DFT results

With DLPNO-CCSD(T)/CBS//B3LYP-D4 plus ωB97M-V/SMD solvation, we obtain for the aqueous cleavage of the Si-N bond of Si(NHSiH3)2(NH2)-NH2 (a cluster model of silicon nitride) by acid hydrolysis with H3O⁺ (3 further explicit waters, etchant at 1 mol/L, an alternative to the lowest path found, associative path) (remark: this method missed its lab check; ωB97M-V's Si-N barriers are far below those from measured etch rates) a Gibbs energy barrier at 25 °C (largest rise from the reactants or any minimum reached first) of 23.7 kJ/mol. Calculations on the aqueous-phase reaction SiH2(OH)-Si(SiH3)(GeH3)2 + H2O (Si–Si cleavage, SiGe cluster model) (competing associative path, not the lowest found, 3 extra explicit waters, pure water) with LC-ωPBE-D3(BJ)/SMD//B3LYP-D4 (remark: this method missed its lab check) yield a Gibbs energy barrier at 25 °C (largest rise from the reactants or any minimum reached first) of 99.1 kJ/mol. With r2SCAN-D4/SMD//B3LYP-D4, we obtain for the NH3-assisted H2O2 oxidation of the Si-Si bond of the Si model cluster Si(SiH3)2(OH)-SiH3 in aqueous solution (1 mol dm⁻³ preassociated etchant, 3 further water molecules treated explicitly, oxidation in more than one elementary step) (remark: this method missed its lab check) a Gibbs energy barrier at 25 °C (largest rise from the reactants or any minimum reached first) of 45.2 kJ/mol and a log10 of the Eyring rate per bond in s⁻¹ (25 °C, 1 mol/L of preassociated etchant) of 4.9. Calculations on Si-O bond breaking by OH⁻(aq) in SiO2 modeled as a Si(OSiH3)(OH)2-OSiH3 cluster (3 additional explicit H₂O, etchant at 1 mol L⁻¹, associative reaction path) with ωB97M-V/C-PCM//B3LYP-D4 (remark: this method missed its lab check) yield a Gibbs energy barrier at 25 °C (largest rise from the reactants or any minimum reached first) of 51.9 kJ/mol and a log10 of the Eyring rate per bond in s⁻¹ (25 °C, 1 mol/L of etchant) of 3.7. Calculations on Si-Si bond breaking by a pair of HF molecules in water for silicon modeled as a Si(SiH3)F2-SiH3 cluster (1 M pre-complexed etchant, +3 explicit H2O, associative route) with ωB97M-V/C-PCM//B3LYP-D4 (remark: this method missed its lab check) yield a Gibbs energy barrier at 25 °C (largest rise from the reactants or any minimum reached first) of 106.0 kJ/mol and a log10 of the Eyring rate per bond in s⁻¹ (25 °C, 1 mol/L of preassociated etchant) of -5.8. With ωB97M-V/SMD//B3LYP-D4, we obtain for hydrolysis of the Si–O bond in the SiO2 cluster model Si(OH)3-OSiH3 by H2O in aqueous solution (4 additional explicit water molecules, pure water, associative mechanism) (remark: this method missed its lab check) a Gibbs energy barrier at 25 °C (largest rise from the reactants or any minimum reached first) of 85.3 kJ/mol and a log10 of the Eyring rate per bond in s⁻¹ (25 °C, in pure water) of -2.1. Calculations on acid hydrolysis of the Si–C bond in the low-k organosilicate cluster model SiF3-CH3 by aqueous H3O⁺ (3 additional explicit H₂O, etchant at 1 mol L⁻¹, associative reaction path) with PBE0-D3(BJ)/SMD//B3LYP-D4 (remark: this method missed its lab check; probably too high, as the hydronium must stay beside the bond) yield a Gibbs energy barrier at 25 °C (largest rise from the reactants or any minimum reached first) of 178.3 kJ/mol and a log10 of the Eyring rate per bond in s⁻¹ (25 °C, 1 mol/L of etchant) of -18.4. Calculations on aqueous Si–Cl bond cleavage in SiCl(OH)2-Cl by H2O with the assistance of HF (3 additional explicit H₂O, etchant at 1 mol L⁻¹, associative reaction path) with PBE0-D3(BJ)/SMD//B3LYP-D4 (remark: this method missed its lab check) yield a Gibbs energy barrier at 25 °C (largest rise from the reactants or any minimum reached first) of 50.5 kJ/mol and a log10 of the Eyring rate per bond in s⁻¹ (25 °C, 1 mol/L of etchant) of 3.9. With LC-ωPBE-D3(BJ)/SMD//B3LYP-D4, we obtain for hydrolysis of the Ge–Si bond in the SiGe cluster model GeH(SiH3)2-SiH3 by H2O in aqueous solution (direct pathway with no adduct intermediate, in pure water, 3 extra water molecules treated explicitly) (remark: this method missed its lab check; ωB97M-V's barriers for Ge and SiGe are far above those from measured etch rates) a Gibbs energy barrier at 25 °C (largest rise from the reactants or any minimum reached first) of 205.8 kJ/mol and a log10 of the Eyring rate per bond in s⁻¹ (25 °C, in pure water) of -23.3. With ωB97M-V/SMD//B3LYP-D4, we obtain for the Si-N bond-breaking reaction of the SiON model cluster Si(NHSiH3)(OSiH3)(OH)-NHSiH3 by acid hydrolysis with H3O⁺ as the aqueous etchant (associative pathway, second alternative to the lowest one located, 3 additional explicit waters, etchant concentration 1 mol/L) (remark: this method missed its lab check; ωB97M-V's Si-N barriers are far below those from measured etch rates) a Gibbs energy barrier at 25 °C (largest rise from the reactants or any minimum reached first) of 52.9 kJ/mol. Calculations on the aqueous cleavage of the Si-H bond of Si(OSiH3)3-H (a cluster model of silicon's native oxide) by water (helped by HF) (3 additional explicit H₂O, etchant at 1 mol L⁻¹, associative reaction path) with LC-ωPBE-D3(BJ)/SMD//B3LYP-D4 (remark: this method missed its lab check) yield a Gibbs energy barrier at 25 °C (largest rise from the reactants or any minimum reached first) of 113.4 kJ/mol and a log10 of the Eyring rate per bond in s⁻¹ (25 °C, 1 mol/L of etchant) of -7.1. Calculations on hydrolysis of the Si–Ge bond in the SiGe cluster model SiH2(OH)-Ge(SiH3)3 by H2O in aqueous solution (3 additional explicit water molecules, pure water, associative mechanism) with LC-ωPBE-D3(BJ)/SMD//B3LYP-D4 (remark: this method missed its lab check; ωB97M-V's barriers for Ge and SiGe are far above those from measured etch rates) yield a Gibbs energy barrier at 25 °C (largest rise from the reactants or any minimum reached first) of 74.2 kJ/mol and a log10 of the Eyring rate per bond in s⁻¹ (25 °C, in pure water) of -0.2. With DLPNO-CCSD(T)/CBS//B3LYP-D4 plus ωB97M-V/SMD solvation, we obtain for the reaction of the F⁻ anion with Si(OH)F2–OSiH3 (model compound for SiO2) that cleaves the Si–O linkage in water (no further explicit waters, etchant at 1 mol/L, associative path) (remark: this method missed its lab check; with so few waters the separated reactants lie too high, so the etchant seems too reactive) a Gibbs energy barrier at 25 °C (largest rise from the reactants or any minimum reached first) of 91.3 kJ/mol and a log10 of the Eyring rate per bond in s⁻¹ (25 °C, 1 mol/L of etchant) of -3.2. With ωB97M-V/C-PCM//B3LYP-D4, we obtain for F⁻-induced rupture of the Si–Si bond in the model silicon cluster SiH(SiH3)2-SiH3 in water with NH4⁺ present (1 M pre-complexed etchant, +3 explicit H2O, associative route) (remark: this method missed its lab check) a Gibbs energy barrier at 25 °C (largest rise from the reactants or any minimum reached first) of 119.5 kJ/mol and a log10 of the Eyring rate per bond in s⁻¹ (25 °C, 1 mol/L of preassociated etchant) of -8.1. With ωB97M-V/SMD//B3LYP-D4, we obtain for Ge-O bond breaking by OH⁻(aq) in GeO2 modeled as a GeCl(OH)2-OGeH3 cluster (3 additional explicit water molecules, 1 M etchant, associative pathway, not the lowest path found) (remark: this method missed its lab check) a Gibbs energy barrier at 25 °C (largest rise from the reactants or any minimum reached first) of 65.1 kJ/mol. With LC-ωPBE-D3(BJ)/SMD//B3LYP-D4, we obtain for Si-Si bond scission by HF(aq) in Si(SiH3)(SnH3)(OH)-SiH3 (a molecular model of SiGeSn) (3 additional explicit H₂O, etchant at 1 mol L⁻¹, associative reaction path) (remark: this method missed its lab check; a structure keeps a stray imaginary mode) a Gibbs energy barrier at 25 °C (largest rise from the reactants or any minimum reached first) of 111.4 kJ/mol and a log10 of the Eyring rate per bond in s⁻¹ (25 °C, 1 mol/L of etchant) of -6.7. Calculations on the aqueous cleavage of the Si-N bond of Si(NH2)3-NHCH3 (a cluster model of SiCN) by HF with H3O⁺ (3 further explicit waters, etchant at 1 mol/L, its parts already together, associative path) with PBE0-D3(BJ)/SMD//B3LYP-D4 (remark: this method missed its lab check; probably overstates the barrier, as another protonated group would leave first; ωB97M-V's Si-N barriers are far below those from measured etch rates) yield a Gibbs energy barrier at 25 °C (largest rise from the reactants or any minimum reached first) of 44.9 kJ/mol and a log10 of the Eyring rate per bond in s⁻¹ (25 °C, 1 mol/L of preassociated etchant) of 4.9. Calculations on the aqueous cleavage of the Si-N bond of Si(NH2)3-N(SiH3)2 (a cluster model of silicon nitride) by OH⁻ (3 further explicit waters, etchant at 1 mol/L, associative path) with DLPNO-CCSD(T)/CBS//B3LYP-D4 plus ωB97M-V/SMD solvation (remark: this method missed its lab check; ωB97M-V's Si-N barriers are far below those from measured etch rates) yield a Gibbs energy barrier at 25 °C (largest rise from the reactants or any minimum reached first) of 66.4 kJ/mol and a log10 of the Eyring rate per bond in s⁻¹ (25 °C, 1 mol/L of etchant) of 1.2. With DLPNO-CCSD(T)/CBS//B3LYP-D4 plus ωB97M-V/SMD solvation, we obtain for the cleavage of the Si-N bond in Si(OH)3-NH2 (Si3N4 cluster model) by aqueous F⁻ in the presence of NH4⁺ (1 M pre-complexed etchant, +3 explicit H2O, associative route) (remark: this method missed its lab check; ωB97M-V's Si-N barriers are far below those from measured etch rates) a Gibbs energy barrier at 25 °C (largest rise from the reactants or any minimum reached first) of 46.0 kJ/mol and a log10 of the Eyring rate per bond in s⁻¹ (25 °C, 1 mol/L of preassociated etchant) of 4.7. With ωB97M-V/SMD//B3LYP-D4, we obtain for the aqueous cleavage of the Si-N bond of Si(NH2)3-N(CH3)SiH3 (a cluster model of SiCN) by H3PO4 (3 further explicit waters, etchant at 1 mol/L, associative path) (remark: this method missed its lab check; probably overstates the barrier, as another protonated group would leave first; ωB97M-V's Si-N barriers are far below those from measured etch rates) a Gibbs energy barrier at 25 °C (largest rise from the reactants or any minimum reached first) of 50.3 kJ/mol and a log10 of the Eyring rate per bond in s⁻¹ (25 °C, 1 mol/L of etchant) of 4.0. Calculations on the oxidation of the Ga–As bond in the GaAs cluster model Ga(OH)2(H2O)-AsH2 by Br2 in aqueous solution (microsolvated by 3 additional H2O, c(etchant) = 1 mol/L, oxidation in multiple steps) with LC-ωPBE-D3(BJ)/SMD//B3LYP-D4 (remark: this method missed its lab check; rough, as its top isn't a saddle; the metal has fewer neighbors than in many solids, so may react far more easily than its film; the metal may hold too few waters; ωB97M-V's barriers on metals are below measured ones) yield a Gibbs energy barrier at 25 °C (largest rise from the reactants or any minimum reached first) of 14.3 kJ/mol and a log10 of the Eyring rate per bond in s⁻¹ (25 °C, 1 mol/L of etchant) of 10.3. With PBE0-D3(BJ)/SMD//B3LYP-D4, we obtain for the oxidation of the Ge–Si bond in the SiGe cluster model GeF3-SiH3 by H2O2 in aqueous solution (microsolvated by 3 additional H2O, c(etchant) = 1 mol/L, oxidation in multiple steps) (remark: this method missed its lab check; another path, with a much lower barrier, may be taken instead; ωB97M-V's barriers for Ge and SiGe are far above those from measured etch rates) a Gibbs energy barrier at 25 °C (largest rise from the reactants or any minimum reached first) of 43.6 kJ/mol and a log10 of the Eyring rate per bond in s⁻¹ (25 °C, 1 mol/L of etchant) of 5.2. Calculations on the aqueous-phase Si-Si bond-breaking reaction of OH⁻ with the SiH-Si dimer of a nine-atom Si(100) cage saturated with hydrogen (a cluster model of silicon) (3 additional explicit H₂O, etchant at 1 mol L⁻¹, alternative pathway (direct, no adduct) rather than the lowest found) with r2SCAN-D4/SMD//B3LYP-D4 (remark: this method missed its lab check) yield a Gibbs energy barrier at 25 °C (largest rise from the reactants or any minimum reached first) of 56.9 kJ/mol. With PBE0-D3(BJ)/SMD//B3LYP-D4, we obtain for the aqueous cleavage of the Si-N bond of Si(NH2)3-NHSi(OH)3 (a cluster model of silicon nitride) by OH⁻ (3 further explicit waters, etchant at 1 mol/L, associative path) (remark: this method missed its lab check; ωB97M-V's Si-N barriers are far below those from measured etch rates) a Gibbs energy barrier at 25 °C (largest rise from the reactants or any minimum reached first) of 50.9 kJ/mol and a log10 of the Eyring rate per bond in s⁻¹ (25 °C, 1 mol/L of etchant) of 3.9.